Simulation summary

BEEF-vdW on rev-vdW-DF2 geometries predicts that an ordered monolayer of the phosphonic acid C8H19O3P (R-PO(OH)2 → RPO3H* + ½ H2, R = octyl) on bare TiN(100) (remark: not checked against measurements; a small difference, which magnifies errors) has a reaction energy per additional molecule as coverage goes from 3.20 to 3.74 nm⁻² (negative if favourable) of -2.9 eV and a reaction energy per additional molecule as coverage goes from 3.74 to 4.48 nm⁻² (negative if favourable) of -3.2 eV.
LAK on r²SCAN geometries gives an In atom (bonded to 6 O; 3.31 Å from the defect) at an O vacancy holding two H (charge +2; as one H on metal and a hydroxyl; the missing O was bonded to 3 In; nearest metals In at 1.8 Å, In at 2.2 Å, In at 2.3 Å, In at 3.7 Å and In at 3.7 Å) in a-InGaO (In:Ga = 3:1) (remark: such values missed their lab check, which had only other elements; a learned potential made the glass) a C_Q (e²qQ/h) of ¹¹⁵In of 160 MHz.
r²SCAN with a full core hole gives an O atom (neighbours Zn at 1.92 Å (which has 4 O), In at 2.15 Å (5 O), In at 2.39 Å (6 O), In at 2.41 Å (6 O)) in a-InZnO (In:Zn = 1:1) (defect-free, melt-quenched sample 4, broadened by 1 eV, energy scale aligned to the experimental peak of ZnO) (remark: not checked against measurements; a learned potential made the glass) an O K-edge absorption intensity at the top of peak 1 of 3 (as a cross section) of 1.01 Mb, an absolute height of the 2nd of 3 peaks in the oxygen K-edge absorption spectrum of 0.73 Mb and an O K-edge absorption cross section at the 3rd of 3 peaks of 0.72 Mb.
rev-vdW-DF2//r²SCAN+rVV10 gives the etch step (*Ge)2SiF2 + F(g) → (*Ge)SiF3 + *Ge• (F• breaking the Si-Ge back bond, from the Si side; once the site has reacted with 1 F2; Ge in place of three of the site's Si neighbours) on Si(100)-(2×1) surface with every surface dimer terminated by one F per atom (in-plane supercell area: 1.18 nm2) (remark: r2SCAN+rVV10 missed its lab check on barriers; a barrierless path may exist; its electronic state is in doubt; semilocal DFT tends to lower or remove radicals' barriers; the path was followed in a higher electronic state; the saddle covers only a later part of the step; the saddle covers only part of the step) an activation energy of the reverse reaction of 0.48 eV.
r²SCAN with semicore states predicts that an O atom (bonded to 1 In and 3 Ga at 1.87 to 2.53 Å) in amorphous In-Ga oxide (In:Ga = 1:2) (defect-free, quenched sample 1) (remark: such values missed their lab check; a learned potential made the glass) has a NQCC C_Q for ¹⁷O of 4.09 MHz.
rev-vdW-DF2 predicts that the reaction CN* → C* + N* on Ni(111) has a stretched C-N bond length in the TS geometry (bond breaking) of 1.88 Å, a ν_imag of the transition state (magnitude, slab frozen) of 507 cm^-1, a net atomic Bader charges summed over the adsorbate in the transition state of -1.07 e and a ZPE(TS) − ZPE(reactant state) of -0.04 eV.
r²SCAN+rVV10 gives polar orthorhombic (Pca21) ZrO2 with uncompensated vacancies on 3.12% of the O sites ((111) film at +2% biaxial strain, Zr32O62 cell) a volumetric mass density of 5.876 g/cm3 and an effective polar-mode frequency of 291 cm^-1.
r²SCAN-D4/SMD//B3LYP-D4 predicts that the Si–O bond-breaking reaction of water with Si(OSiH3)2(OH)-OSiH3 (a cluster mimicking SiO2) promoted by aqueous ethane-1,2-diamine (extra explicit waters: 3, etchant: 1 M, mechanism: associative) (remark: this method missed its lab check) has a reactant-complex free energy at 25 °C, referenced to the free reactants of -4.9 kJ mol⁻¹, a Gibbs free energy of the first transition state (Si-O bond formation and H transfer) relative to the separated reactants at 25 °C of 36.9 kJ mol⁻¹, a relative free energy ΔG of the adduct IM1 at 25 °C (separated reactants taken as zero) of 31.8 kJ mol⁻¹, a G_rel of intermediate 2 (adduct, 25 °C, reference: reactants at infinite separation) of 12.2 kJ mol⁻¹, a Gibbs free energy change from the isolated reactants to transition state 3 (silicon–oxygen bond scission) at 25 °C of 37.8 kJ mol⁻¹ and a free energy of the product complex with respect to the isolated reactants at 25 °C of -10.3 kJ mol⁻¹.
HISS gives a-InGaZnO4 with interstitial O (site average) (remark: a learned potential made the glass; not checked against measurements, and a related check on crystals missed) an E_CBM - E(2-/0) of 1.44 eV and an E(2-/0) - E_VBM of 1.95 eV.
a collision-limit estimate on ωB97M(2)//PBE0-D3(BJ) predicts that the gas-phase reaction AlMe3(NMe3) → AlMe3 + NMe3 (remark: not checked against measurements) has a log10 k_∞ (s⁻¹), upper bound, 200 °C of 6.1, a log10 k_∞ (s⁻¹), upper bound, 300 °C of 8.3 and a log10 k_∞ (s⁻¹), upper bound, 400 °C of 9.7.
harmonic transition-state theory on optB88-vdW//rev-vdW-DF2 gives H transfer from adsorbed cyclo[CH(SiH3)CHCHCHCH] to the Si-terminated PtSi(011) surface (indexed with b < a < c) to form adsorbed cyclo[CH(SiH2)CHCHCHCH] (remark: the same calculation in rev-vdW-DF2 missed its lab check on barriers; DFT didn't follow the whole path) a decadic logarithm of the forward rate coefficient in s⁻¹ at 200 °C of 6.5, a decadic logarithm of the forward rate coefficient in s⁻¹ at 300 °C of 7.4, a decadic logarithm of the forward rate coefficient in s⁻¹ at 400 °C of 8.1, a 300 °C reverse rate constant per site at unit coverages, log10(k/s⁻¹) of 0.9 and a log10 of the probability of reaction per surface impingement from the gas at 300 °C of 0.0.
hybrid DFT (HSE06) predicts that an O vacancy near the interface of SiO2 on the polar faces of 4H-SiC (3.4 Å into the amorphous SiO2 from interface 1, the Si face, (0001), of 4H-SiC against SiO2, at a site bonded to 2 Si) (remark: one site in one model; this method missed its lab check) has a (+2/0) charge transition level above the VBM of 4H-SiC of 0.90 eV, a +2/0 transition level below the CBM of 4H-SiC of 2.23 eV, an ε(+2/0) − E_VBM, a-SiO2 of 3.21 eV and an energy from the +2/0 transition level up to the amorphous SiO2 CBM of 4.26 eV.
r²SCAN+rVV10 gives a Si atom (in SiH; bonded to H, and to 3 Ir of the surface) of reacted SiH2I2 (split into SiH (on Ir), H (on Ir) and 2 × I (on Ir)) on bare Ir(111) slab (adsorbate coverage of 0.98 per nm²) (remark: other products may be lower) a Si-H bond distance of 1.49 Å, a length of the shortest bond from silicon to surface iridium of 2.29 Å, a length of the longest bond from silicon to surface iridium of 2.36 Å and a Δz above the uppermost heavy atom of the adsorbate-free surface of 1.7 Å.
HSE06 on r²SCAN geometries gives a Ga atom (bonded to 5 O; to 4 O without the defect; 2.64 Å from the defect) at interstitial H (charge -1; as a hydroxyl; nearest metals Ga at 2.4 Å, In at 2.6 Å, Ga at 2.6 Å, In at 3.0 Å and Zn at 3.1 Å) in amorphous InGaZnO_x (In/Ga/Zn molar ratio 2/3/1) (remark: such values missed their lab check; a learned potential made the glass; metals trap two of the electrons, and in HSE06 such forms are almost never as stable as charge +1) a ⁷¹Ga NMR quadrupolar coupling parameter C_Q of 27.7 MHz.
DFT-PBEsol predicts that the band of the bend of NH bonded to two Si (the lower in wavenumber of 2 such; one mode per cell) at the reacting site before the step N-H* + SiMe3Cl → N-SiMe2Cl* + CH4 on β-Si3N4(0001) (NH2: 6.0 nm⁻², NH: 6.0 nm⁻²) (slab model with a cell area of 1.5 nm²) (remark: not checked against measurements; less sure, as it couples to atoms that were held) has an out-of-plane IR intensity per cell of 7.8 km/mol.
rev-vdW-DF2 predicts that RuCl(CO) adsorbed on the Ru (0001) facet (remark: this method missed its lab check) has an energy of formation from Ru(s), CH4(g), H2O(g), HCl(g) and H2(g) of 0.39 eV.
ωB97M-V//ωB97X-D3(BJ) predicts that gaseous GaFBr2 (name: dibromofluorogallium) has a cation energy change on optimisation from the neutral molecule's geometry of -0.54 eV and an energy of the optimised anion relative to the vertically formed anion of -1.29 eV.
DFT (r2SCAN) predicts that the metal-to-metal interface of fcc Rh(001) with an interfacial O dose of 6.9 × 10¹⁴ at/cm² (stacking from bottom to top, close-packed rows parallel) (remark: an idealized interface; a lower structure may exist) has a Bader charge of interlayer O, averaged over atoms of -0.75 e and a nearest-neighbor O-Rh distance (shortest) of 1.91 Å.
transition-state theory on HSE06-D3(BJ)//r²SCAN+rVV10 gives the reaction O-[C4H12NSi]* + TiCl4 → O-TiCl3* + [C4H12NSi]Cl at a full inhibitor layer of bis(dimethylamino)dimethylsilane (bound by SiMe2(NMe2)2 + H* → SiC4H12N* + C2H7N; 2.1 per nm²) on amorphous SiO2 with 4.1 OH per nm² (1.45 nm² cell, gas at 10 Pa) (remark: not checked against measurements; one patch of a glass that a learned potential made; the slab has a lower form; with estimated vibrations) a log10 of the forward rate constant from the adsorbed state (s⁻¹) at 250 °C of -3.6.
DFT (r2SCAN) predicts that an O atom (bonded to 1 In and 2 Ga; 2.60 Å from the defect) at interstitial H (charge -1; as H on metal; nearest metals Ga at 1.5 Å, Ga at 2.5 Å, In at 2.6 Å, In at 3.0 Å and In at 3.1 Å) in amorphous InGaZnO_x (In/Ga/Zn molar ratio 2/2/1) (remark: not checked against measurements; a learned potential made the glass; usually not the lowest form at this charge; includes a lasting rearrangement of the glass; without the cell's charged background, about 0.2 eV higher per unit of positive charge; with the core hole its sign may differ) has a ΔE_B(O 1s, initial state) with respect to the pristine-film O average of 0.07 eV and an O 1s BE shift (initial state only, same atom, defective minus pristine) of -0.47 eV.
r²SCAN+rVV10 predicts that the reaction BuNH2 → C4H10N* + H* (by C-H scission; BuNH2 = butylamine) on Mo(110) (clean surface) (1.12 nm² periodic slab model) has a Bader atomic charge of the C atom taking part in the reaction, at the transition state of -0.20 e and a Bader atomic charge of the H atom taking part in the reaction, at the transition state of -0.20 e.
HISS + transition-state theory with a kT/h prefactor predicts that a regular O atom near the interface of amorphous HfO2 on amorphous InGaZnO4 (6.4 Å into the amorphous InGaZnO4 from interface 1, total charge +1, reaction: O-H → H on another O, sought towards the channel's middle) (remark: one path at one site in one model; not checked against measurements) has a common logarithm of the zero-point-corrected back-reaction rate in s⁻¹ at 125 °C of 8.9 and a common logarithm of the zero-point-corrected back-reaction rate in s⁻¹ at 400 °C of 10.8.
r²SCAN+rVV10 predicts that P21/c monoclinic HfO2 with 6.25% Al and 3.12% Ce cation-site substitution and 1.56% compensating O-site vacancies (fully relaxed, single Hf29Al2CeO63 SQS) has an average Born effective charge of Al of 3.37 e, an average Born effective charge of Hf of 5.11 e, an average Born effective charge of Ce of 5.42 e and an average Born effective charge of O of -2.55 e.
B2GP-PLYP-D3(BJ)//ωB97X-D3(BJ) gives the gas-phase dissociation Rh(iPr-amd)(CO)2 → Rh(CO)2 + iPr-amd (iPr-amd: N,N'-diisopropylacetamidinato) (remark: not checked against measurements) a BDE(0 K) of 4.32 eV.
ωB97X-D3(BJ) gives gaseous SiF2Br⁻ (singlet, anion of: bromodifluorosilyl radical) a Si Hirshfeld charge of -0.01 e, a Hirshfeld net atomic charge on each fluorine of -0.29 e and a Br Hirshfeld charge of -0.42 e.
harmonic transition-state theory on RPBE//rev-vdW-DF2 gives the reaction SiBr4* → SiBr3* + Br* on Si-terminated C49-TiSi2(021) (axes a < c < b) a 300 °C reverse rate constant per site at unit coverages, log10(k/s⁻¹) of 1.6 and a log10 of the probability of reaction per surface impingement from the gas at 300 °C of -10.4.
B3LYP-D4/C-PCM predicts that the third transition state in the aqueous cleavage of the Si-N bond of Si(NHSiH3)2(NH2)-NHSiH3 (a cluster model of silicon nitride) by water (3 further explicit waters, in pure water, associative path; at this point: Si-N breaks) has an interatomic distance r(Si-N) for the bond to the departing group of 2.395 Å and an imaginary frequency magnitude of 137 cm^-1.
DFT (r2SCAN) gives Hf0.5Zr0.5O2 (polar orthorhombic Pca2₁) doped with Al on 6.25% of the cation sublattice and charge-balanced by vacancies on 1.56% of O sites ((001) film, in-plane biaxial strain -3%, a single quasi-random Hf15Zr15Al2O63 configuration) (remark: not checked against measurements) a mean static relative permittivity at constant strain of 23.2, an out-of-plane static dielectric constant at fixed strain of 28.1, a ⟨ε_∞⟩ of 4.80, a static relative permittivity ε_r along the long axis a at constant strain of 19.4, a static dielectric tensor component ε_22 at constant strain of 22.3 and a static dielectric constant parallel to the polarization axis c at constant strain of 28.1.
r²SCAN+rVV10 predicts that a free-standing (110) film of 8 cation layers cut from monoclinic (P21/c) HfO2 (at +1.5% biaxial strain, bare) (remark: not checked against measurements) has an effective coordination number (ECN) in cation layer 1 from the surface, top and bottom averaged of 5.3, an effective coordination number (ECN) in cation layer 2 from the surface, top and bottom averaged of 6.4, an effective coordination number (ECN) in cation layer 3 from the surface, top and bottom averaged of 6.6 and an effective coordination number (ECN) in cation layer 4 from the surface, top and bottom averaged of 6.7.
transition-state theory with Eckart tunneling on ωB97M-V//ωB97X-D3(BJ) predicts that the gas-phase oxidative addition Ir(C2H4)(acac) + NH3 → IrH(C2H4)(acac)(NH2) (acac: acetylacetonate) (remark: this method missed its lab check on rates; overstated, as the saddle lies below the reactants; may be far slower at low pressure; the pair may be trapped as a complex) has a base-10 logarithm of the high-pressure-limit probability of reaction per collision at 100 °C of 0.0, a base-10 logarithm of the high-pressure-limit probability of reaction per collision at 200 °C of -0.1, a base-10 logarithm of the high-pressure-limit probability of reaction per collision at 300 °C of -0.4 and a base-10 logarithm of the high-pressure-limit probability of reaction per collision at 400 °C of -0.8.
r²SCAN+rVV10 predicts that the reaction O-H* + MoO2Cl2 → O-MoO2Cl* + HCl at a full inhibitor layer of (dimethylamino)trimethylsilane (bound by SiMe3(NMe2) + H* → SiC3H9* + C2H7N; 3.0 per nm²) on hydroxylated monoclinic ZrO2(-111) with 4.5 bridging OH nm⁻² (1.33 nm² periodic slab model) (remark: not checked against measurements) has a ΔE_rxn (separated reactants → separated products) of 0.33 eV.
r²SCAN+rVV10 predicts that a 4-atom Ni cluster on Al(111) (lowest heaped or upright form) has a shortest Ni-Ni distance in the cluster of 2.30 Å, a shortest distance to a surface Al atom of 2.26 Å, a Hirshfeld net spin population N↑ − N↓ of the cluster of 1.4 μB and a cluster/support interaction energy with the isolated cluster kept at its adsorbed geometry (positive for attraction) of 8.78 eV.